Simulation summary

At the DFT (r2SCAN) level, rhombohedral CeCo6Ni6B6 (R-3m, No. 166) shows a ΔE<sub>f</sub> of -0.3 eV per atom.

According to DFT (PBEsol), SrRu<sub>2</sub>P<sub>2</sub> (No. 139) has a smallest principal value of the phonon-limited resistivity tensor at 300 K of 21.29 μΩ·cm, a ratio of the largest to the smallest principal resistivity of 1.20 and a ρ(300 K) for 8 nm × 8 nm wire of 40.2 μΩ·cm.